Simulation summary

Within PBE, Fe substituting for Mn in CaMnSi (P4/nmm) (25% Fe) is found to have a lattice constant a of 3.916 Å, a lattice constant c of 7.694 Å, a mean distance from the doped site to its 4 nearest neighbours of 2.370 Å and a change in volume per atom of -1.728 %.
Within PBE, the point defect Y_Sr in SrCu2O3 (Pmmn, no. 59) (site fraction 1/8) is found to have a lattice constant a of 3.998 Å, a lattice constant b of 11.52 Å, a lattice constant c of 3.523 Å, a mean distance from the doped site to its 8 nearest neighbours of 2.455 Å and a change in volume per atom of -1.442 %.
BiSb3Se3Te3 (Cm, no. 8) was studied in PBE+D3(BJ), where its lattice constant a equals 7.239 Å, its lattice constant b equals 4.181 Å and its lattice constant c equals 19.50 Å.
HfTi2N3 (P-3m1, no. 164) was studied in PBE, where its lattice constant a equals 3.094 Å, its lattice constant c equals 7.493 Å, its density equals 8.456 g/cm³, its mean distance to the nearest neighbour equals 2.166 Å and its shortest distance between two atoms equals 2.138 Å.
Within PBE, α-cristobalite GeO2 (P41212, no. 92) is found to have a lattice constant a of 5.078 Å, a lattice constant c of 7.313 Å, a density of 3.685 g/cm³, a mean distance to the nearest neighbour of 1.779 Å and a shortest distance between two atoms of 1.779 Å. Experiment gives it a = 4.99, c = 7.06 Å (α-cristobalite type). Experiment gives GeO2 (phase not stated) a density of 4.228 g/cm³ (298 K).
Within PBEsol, the point defect Hg_Cd (site 3 of 3) in CdZnTe2 (P3m1, no. 156) (site fraction 1/12) is found to have a lattice constant a of 4.421 Å, a lattice constant c of 21.98 Å, a mean distance from the doped site to its 4 nearest neighbours of 2.789 Å and a change in volume per atom of 0.079 %.
A sheet of TaS2 was studied in r2SCAN, where its lattice constant a equals 3.385 Å and its height between the outermost atoms equals 3.026 Å.
The point defect Cd_In (site 1 of 2) in InAl2N3 (P3m1, no. 156) (site fraction 1/8) was studied in r2SCAN, where its lattice constant a equals 3.227 Å, its lattice constant c equals 16.02 Å, its mean distance from the doped site to its 4 nearest neighbours equals 2.175 Å and its change in volume per atom equals -0.082 %.
The point defect Sb_Se (site 3 of 3) in Pt2SSe3 (P3m1, no. 156) (3.7% Sb-doped) was studied in PBE+D3(BJ), where its lattice constant a equals 3.733 Å, its lattice constant c equals 9.553 Å, its mean distance from the doped site to its 3 nearest neighbours equals 2.630 Å and its change in volume per atom equals 0.541 %.
The point defect Sr_K in KBi2 (I41/amd, no. 141) (1-in-8 doping, with +3.6% equibiaxial strain parallel to (001)) was studied in PBEsol, where its lattice constant a equals 6.922 Å, its lattice constant c equals 9.001 Å, its mean distance from the doped site to its 16 nearest neighbours equals 3.977 Å and its change in volume per atom equals -0.957 %.
Within PBEsol, the point defect O_N (site 6 of 6) in In5AlN6 (P3m1, no. 156) (site fraction 1/18) is found to have a lattice constant a of 3.467 Å, a lattice constant c of 16.98 Å, a mean distance from the doped site to its 4 nearest neighbours of 2.208 Å and a change in volume per atom of 0.579 %.
The point defect Sr_Ba in Ba2ZrSnO6 (P4/mmm, no. 123) (site fraction 1/6) was studied in PBEsol, where its lattice constant a equals 4.157 Å, its lattice constant c equals 8.242 Å, its mean distance from the doped site to its 12 nearest neighbours equals 2.907 Å and its change in volume per atom equals -0.633 %.